{"formula": "Sc2AsTe", "sg": "P6_3/mmc", "xc": "DFT-r2SCAN", "relative volume increase due to zero-point motion [% of volume]": 0.46, "mean atomic volume V_at (T = 300 K) [Å^3/atom]": 23.10, "mass density at 300 K [g/cm3]": 5.26, "bulk modulus K_0 in the static approximation [GPa]": 79, "bulk modulus K at T = 0 K [GPa]": 78, "bulk modulus K at T = 300 K [GPa]": 76}
{"formula": "Cu2InAlSe4", "sg": "I-4", "case": "mobile holes (h⁺)", "xc": "HSE06 with spin–orbit coupling", "maximum S²σ/τ at 300 K for abs(S) ≥ 100 μV/K [×10¹⁰ W/(m K² s)]": 11}
{"formula": "Cu2HgSiS4", "sg": "I-42m", "xc": "DFT-r2SCAN", "S c-axis RMS displacement at 298 K [Å]": 0.097, "r.m.s. amplitude of thermal vibration of S transverse to the c-axis at T = 298 K [Å]": 0.096}
{"formula": "Sr3HoRhO6", "sg": "R-3c", "case": "300 K", "xc": "DFT-r2SCAN", "κ_L along a [W/m·K]": 4.3, "lattice thermal conductivity κ_l in the b direction [W/m·K]": 4.3, "c-axis phonon thermal conductivity k_ph [W/m·K]": 7.7}
{"formula": "Y2Te4O11", "sg": "C2/c", "case": "mobile holes (h⁺)", "xc": "HSE06 with spin–orbit coupling", "Seebeck coefficient α for a doping density of 1e+18/cm³ at 600 K [μV K⁻¹]": 734, "Seebeck coefficient α for a doping density of 1e+19/cm³ at 600 K [μV K⁻¹]": 536, "Seebeck coefficient α for a doping density of 1e+20/cm³ at 600 K [μV K⁻¹]": 339, "Seebeck coefficient α for a doping density of 1e+21/cm³ at 600 K [μV K⁻¹]": 150}
{"formula": "RbCuC2", "sg": "P4_2/mmc", "xc": "DFT-r2SCAN", "highest lattice vibrational frequency [cm⁻¹]": 1992, "mean vibrational frequency [cm⁻¹]": 369, "Debye temperature θ_D from the average phonon frequency [K]": 708, "widest phononic band gap [cm⁻¹]": 1297, "phonon zero-point energy E_ZP [meV atom⁻¹]": 68.7, "c_V(298 K) [kJ/(kg K)]": 0.461}
{"formula": "Ca3Ga2As4", "sg": "Pnnm", "xc": "HSE06 with spin–orbit coupling", "ratio of a-axis electrical conductivity to relaxation time at 600 K without doping [×10¹⁸ per Ω m s]": 0.0013, "ratio of a-axis electrical conductivity to relaxation time at 900 K without doping [×10¹⁸ per Ω m s]": 0.028, "undoped electrical conductivity over relaxation time along the b axis at 600 K [×10¹⁸ per Ω m s]": 0.00062, "undoped electrical conductivity over relaxation time along the b axis at 900 K [×10¹⁸ per Ω m s]": 0.015, "σ_c/τ (undoped, 600 K) [×10¹⁸ per Ω m s]": 0.0017, "σ_c/τ (undoped, 900 K) [×10¹⁸ per Ω m s]": 0.055}
{"formula": "FeNbO4", "sg": "C2/m", "xc": "r²SCAN+U", "rms vibrational amplitude of Fe in the a direction at 298 K [Å]": 0.067, "b-axis RMS displacement of Fe at 298 K [Å]": 0.066, "Fe c-axis RMS displacement at 298 K [Å]": 0.067, "rms vibrational amplitude of Nb in the a direction at 298 K [Å]": 0.060, "b-axis RMS displacement of Nb at 298 K [Å]": 0.060, "Nb c-axis RMS displacement at 298 K [Å]": 0.060}
{"formula": "SI2O6", "sg": "C2/c", "xc": "r²SCAN and r²SCAN+rVV10", "ε_inf": 4.82, "ionic permittivity": 21.9, "refraction index": 2.19, "optical birefringence": 0.722, "reflectivity below the band gap": 0.140, "α_e [Å³ per formula unit]": 19.1}
{"formula": "NaY(BH4)4", "sg": "Cmcm", "case": "n-type conduction", "xc": "HSE06 with spin–orbit coupling", "Seebeck coefficient α for a doping density of 1e+18/cm³ at 900 K [μV K⁻¹]": -677, "Seebeck coefficient α for a doping density of 1e+19/cm³ at 900 K [μV K⁻¹]": -479, "Seebeck coefficient α for a doping density of 1e+20/cm³ at 900 K [μV K⁻¹]": -283, "Seebeck coefficient α for a doping density of 1e+21/cm³ at 900 K [μV K⁻¹]": -109}
{"formula": "Zr2Al4C5", "sg": "R-3m", "case": "at 300 K", "xc": "DFT-r2SCAN", "median v_g of heat-carrying phonons along the direction of lowest κ [km s⁻¹]": 3.2, "median lifetime of the phonons responsible for heat conduction along the hardest heat-flow direction [ps]": 19}
{"formula": "LiBa2B5O10", "sg": "P2_1/m", "case": "n-type conduction", "xc": "HSE06 with spin–orbit coupling", "(S²σ/τ)_max at T = 300 K [×10¹⁰ W/(m K² s)]": 3.5, "(S²σ/τ)_max at T = 600 K [×10¹⁰ W/(m K² s)]": 9.7, "(S²σ/τ)_max at T = 900 K [×10¹⁰ W/(m K² s)]": 17}
{"formula": "MoO3", "sg": "Pc", "xc": "r²SCAN+rVV10 and r²SCAN", "Fröhlich α (electrons)": 2.48, "stabilisation energy of the electron polaron [meV]": 178, "conduction-band polaron mass [m_0]": 2.2, "hole Fröhlich parameter α_h": 3.80, "polaronic binding energy of a hole [meV]": 278, "average LO phonon energy [meV]": 73}
{"formula": "BaGeSe2", "sg": "Pmc2_1", "xc": "r²SCAN+rVV10", "remark": "without LO-TO splitting", "highest optical phonon frequency at Γ [cm⁻¹]": 269}
{"formula": "CuInTeS", "sg": "Cc", "case": "at 300 K", "xc": "r²SCAN+rVV10", "a-axis lattice thermal conductivity of a single 100 nm grain [W/m·K]": 2.7, "phonon thermal conductivity in the b direction inside one 100 nm grain [W/m·K]": 2.6, "grain-interior phonon thermal conductivity parallel to c at 100 nm grain size [W/m·K]": 2.7}
{"formula": "ordered Sn0.25Ge0.75O2", "sg": "Immm", "case": "n-type conduction", "xc": "PBEsol on HSE06 bands", "conductivity effective mass along a at 300 K [m_0]": 0.22, "b-axis conductivity mass at 300 K [m_0]": 0.27, "transport effective mass in the c direction at 300 K [m_0]": 0.30}